amorphous InGaZnO4 of low density (4.75 g/cm³), 96 O atoms, defect-free, quenched sample 6 by DFT (r2SCAN) (remark: not checked against measurements; a learned potential made the glass) -> initial-state contribution to the oxygen 1s binding-energy shift, averaged over the 13 sites bonded to 2 gallium and 1 zinc atoms and referenced to the average of all oxygen sites 0.06 eV, initial-state contribution to the oxygen 1s binding-energy shift, averaged over the 4 sites bonded to 1 gallium and 2 zinc atoms and referenced to the average of all oxygen sites -0.28 eV, initial-state contribution to the oxygen 1s binding-energy shift, averaged over the 7 sites bonded to 2 indium and 1 gallium atoms and referenced to the average of all oxygen sites -0.02 eV, mean initial-state O 1s BE shift from the all-site mean for the 4 sites with 2 In, 1 Ga and 1 Zn nearest neighbours 0.07 eV, initial-state contribution to the oxygen 1s binding-energy shift, averaged over the 6 sites bonded to 2 indium and 1 zinc atoms and referenced to the average of all oxygen sites -0.22 eV, initial-state contribution to the oxygen 1s binding-energy shift, averaged over the 5 sites bonded to 2 indium and 2 zinc atoms and referenced to the average of all oxygen sites -0.16 eV
amorphous InGaZnO_x (In/Ga/Zn molar ratio 2/1/1), 11 non-hydroxyl O atoms (those within 4 Å of the defect) at interstitial H (charge +1; as a hydroxyl; nearest metals Zn at 2.4 Å, Ga at 2.5 Å, In at 2.7 Å, Zn at 2.8 Å and Ga at 3.1 Å) by DFT (r2SCAN) (remark: not checked against measurements; a learned potential made the glass; without the cell's charged background, about 0.2 eV higher per unit of positive charge) -> average defect-induced change in the initial-state O 1s binding energy of the same atoms 0.09 eV
amorphous InGaZnO_x (In/Ga/Zn molar ratio 1/3/2), 13 O atoms (those within 4 Å of the defect) at an O vacancy (charge +2; the missing O was bonded to 1 In, 1 Ga and 1 Zn; nearest metals Zn at 2.4 Å, In at 2.5 Å, Ga at 2.8 Å, Zn at 3.1 Å and Zn at 3.3 Å) by DFT (r2SCAN) (remark: not checked against measurements; a learned potential made the glass; without the cell's charged background, about 0.2 eV higher per unit of positive charge) -> average defect-induced change in the initial-state O 1s binding energy of the same atoms 0.04 eV
amorphous InGaZnO_x (In/Ga/Zn molar ratio 2/1/2), 12 non-hydroxyl O atoms (those within 4 Å of the defect) at interstitial H (charge -1; as a hydroxyl; nearest metals Ga at 2.4 Å, Zn at 2.4 Å, Zn at 2.6 Å, Zn at 2.7 Å and Zn at 2.9 Å) by DFT (r2SCAN) (remark: not checked against measurements; a learned potential made the glass; metals trap two of the electrons, and in HSE06 such forms are almost never as stable as charge +1; includes a lasting rearrangement of the glass; without the cell's charged background, about 0.2 eV higher per unit of positive charge) -> average defect-induced change in the initial-state O 1s binding energy of the same atoms -0.11 eV
amorphous ternary oxide containing indium and gallium in a mole ratio of 1 to 1, 12 O atoms (those within 4 Å of the defect) at interstitial H (charge -1; as H on metal; nearest metals Ga at 1.5 Å, In at 1.9 Å, In at 3.1 Å, Ga at 3.2 Å and Ga at 3.2 Å) by DFT (r2SCAN) (remark: not checked against measurements; a learned potential made the glass; usually not the lowest form at this charge; without the cell's charged background, about 0.2 eV higher per unit of positive charge) -> average defect-induced change in the initial-state O 1s binding energy of the same atoms -0.30 eV
Si(001)/SiO2/Al2O3 stack, model's 17 O atoms bonded to two Al and one Si in the amorphous Al2O3 in a stack by PBEsol on HSE06 geometries (remark: atoms' shifts narrowly missed their lab check; one small model of the interface; includes this model's interface dipole) -> average oxygen 1s binding-energy shift without final-state effects, measured from the mean line position inside the amorphous SiO2 on the channel's upper surface 0.60 eV, lowest initial-state O 1s binding energy relative to its average within the amorphous SiO2 film on the top face of the channel -0.18 eV, max ΔBE_initial(O 1s) vs. the interior average of a-SiO2 on the upper channel surface 1.41 eV
amorphous InGaZnO_x (In/Ga/Zn molar ratio 4/2/3), 11 non-hydroxyl O atoms (those within 4 Å of the defect) at interstitial H (charge -1; as a hydroxyl; nearest metals In at 2.6 Å, In at 2.7 Å, In at 3.0 Å, Zn at 3.0 Å and In at 3.2 Å) by DFT (r2SCAN) (remark: not checked against measurements; a learned potential made the glass; metals trap two of the electrons, and in HSE06 such forms are almost never as stable as charge +1; without the cell's charged background, about 0.2 eV higher per unit of positive charge) -> average defect-induced change in the initial-state O 1s binding energy of the same atoms -0.12 eV
amorphous Ga-Zn oxide (Ga:Zn = 1:1), 12 non-hydroxyl O atoms (those within 4 Å of the defect) at interstitial H (charge -1; as a hydroxyl; nearest metals Ga at 2.3 Å, Zn at 2.5 Å, Zn at 2.8 Å, Zn at 2.9 Å and Zn at 3.0 Å) by DFT (r2SCAN) (remark: not checked against measurements; a learned potential made the glass; metals trap two of the electrons, and in HSE06 such forms are almost never as stable as charge +1; includes a lasting rearrangement of the glass; without the cell's charged background, about 0.2 eV higher per unit of positive charge) -> average defect-induced change in the initial-state O 1s binding energy of the same atoms 0.12 eV
amorphous SiO2 on amorphous InGaZnO4 (model 2), model's 7 O atoms bonded to one In, one Si and one Zn in the amorphous SiO2 in a stack by PBEsol on HSE06 geometries (remark: atoms' shifts narrowly missed their lab check; one small model of the interface; includes this model's interface dipole) -> mean initial-state O 1s BE shift vs. the mean line inside the a-InGaZnO4 -0.01 eV, minimum initial-state O 1s core-level shift relative to the mean line inside the amorphous InGaZnO4 -0.50 eV, max. initial-state O 1s BE shift (vs. mean BE inside the a-InGaZnO4) 0.41 eV
amorphous ternary oxide containing indium and gallium in a mole ratio of 2 to 1, 12 O atoms (those within 4 Å of the defect) at an O vacancy (charge 0; the missing O was bonded to 4 In; nearest metals In at 1.9 Å, In at 2.1 Å, In at 2.2 Å, In at 2.6 Å and In at 3.6 Å) by DFT (r2SCAN) (remark: not checked against measurements; a learned potential made the glass; it may ionize in a larger cell) -> average defect-induced change in the initial-state O 1s binding energy of the same atoms 0.09 eV
overlayer of Al2O3 on (001)-oriented InP terminated by indium atoms, model's 5 O atoms bonded to four Al in the amorphous Al2O3 in a stack by PBEsol on HSE06 geometries (remark: atoms' shifts narrowly missed their lab check; one small model of the interface) -> mean initial-state O 1s BE shift vs. the mean line inside the a-Al2O3 0.03 eV, minimum initial-state O 1s core-level shift relative to the mean line inside the amorphous Al2O3 -0.25 eV, max. initial-state O 1s BE shift (vs. mean BE inside the a-Al2O3) 0.35 eV
amorphous InGaZnO_x (In/Ga/Zn molar ratio 2/3/1), 13 non-hydroxyl O atoms (those within 4 Å of the defect) at interstitial H (charge +1; as a hydroxyl; nearest metals Ga at 2.6 Å, In at 2.6 Å, Ga at 2.7 Å, In at 2.8 Å and In at 3.0 Å) by DFT (r2SCAN) (remark: not checked against measurements; a learned potential made the glass; without the cell's charged background, about 0.2 eV higher per unit of positive charge) -> average defect-induced change in the initial-state O 1s binding energy of the same atoms 0.12 eV
amorphous InGaZnO_x (In/Ga/Zn molar ratio 3/1/2), 11 non-hydroxyl O atoms (those within 4 Å of the defect) at interstitial H (charge -1; as a hydroxyl; nearest metals Ga at 2.4 Å, In at 2.6 Å, Zn at 2.7 Å, In at 2.7 Å and In at 2.9 Å) by DFT (r2SCAN) (remark: not checked against measurements; a learned potential made the glass; metals trap two of the electrons, and in HSE06 such forms are almost never as stable as charge +1; includes a lasting rearrangement of the glass; without the cell's charged background, about 0.2 eV higher per unit of positive charge) -> average defect-induced change in the initial-state O 1s binding energy of the same atoms 0.03 eV
glassy Ga2O3, 11 O atoms (those within 4 Å of the defect) at interstitial H (charge -1; as H on metal; nearest metals Ga at 1.6 Å, Ga at 2.4 Å, Ga at 2.6 Å, Ga at 2.9 Å and Ga at 2.9 Å) by DFT (r2SCAN) (remark: not checked against measurements; a learned potential made the glass; the structure isn't a minimum in HSE06; usually not the lowest form at this charge; without the cell's charged background, about 0.2 eV higher per unit of positive charge) -> average defect-induced change in the initial-state O 1s binding energy of the same atoms -0.03 eV
amorphous ternary oxide containing gallium and zinc in a mole ratio of 1 to 2, 11 O atoms (those within 4 Å of the defect) at an O vacancy (charge +2; the missing O was bonded to 2 Ga and 2 Zn; nearest metals Ga at 2.1 Å, Zn at 2.4 Å, Zn at 2.8 Å, Ga at 3.0 Å and Zn at 3.4 Å) by DFT (r2SCAN) (remark: not checked against measurements; a learned potential made the glass; includes a lasting rearrangement of the glass; without the cell's charged background, about 0.2 eV higher per unit of positive charge) -> average defect-induced change in the initial-state O 1s binding energy of the same atoms 0.21 eV
amorphous Al2O3 capacitor with Mo(110) electrodes and 6.2 excess O atoms per nm², model's 3 O atoms bonded to two Al and one Mo in the amorphous Al2O3 in a stack by PBEsol on r2SCAN geometries (remark: atoms' shifts narrowly missed their lab check; one small model of the interface; the stack has a lower, rebuilt form; the shift's zero is unsure by a few tenths of an eV) -> O 1s ΔBE (initial state, mean) vs. the a-Al2O3 average at 3–5.5 Å from the metal -0.08 eV, lowest O 1s binding energy shift in the initial-state approximation, relative to the average binding energy in amorphous Al2O3 at 3–5.5 Å from the metal -0.29 eV, highest O 1s binding energy shift in the initial-state approximation, relative to the average binding energy in amorphous Al2O3 at 3–5.5 Å from the metal 0.12 eV